## 4H-CSi, Mg-C pair (Mg_{Si}–Cᵢ), 4H polytype, charge -1, spin 1/2, on the quasi-cubic site of Si, about Cs symmetry, nucleus: C with 4 Si at 1.88 to 1.91 Å, 2.7 Å from the atom with the most spin, mean of 2 alike
HSE06 results
isotropic ¹³C hyperfine coupling a: 52.1 MHz
axial ¹³C hyperfine coupling b (A∥ = a + 2b): 4.51 MHz
net spin on the atom (in its Voronoi cell): 0.048 electrons
net s spin on the atom (in its PAW sphere): 0.008 electrons
net p spin on the atom (in its PAW sphere): 0.025 electrons

## C (Fd-3m), Zr on C's site, charge +1, spin 1/2, about Cs symmetry, nucleus: C with 4 C at 1.48 to 1.57 Å, 3.28 Å from the atom with the most spin, mean of 2 alike
HSE06 results
isotropic ¹³C hyperfine coupling a: 11.5 MHz
axial ¹³C hyperfine coupling b (A∥ = a + 2b): 0.80 MHz
net spin on the atom (in its Voronoi cell): 0.006 electrons
net s spin on the atom (in its PAW sphere): 0.002 electrons
net p spin on the atom (in its PAW sphere): 0.003 electrons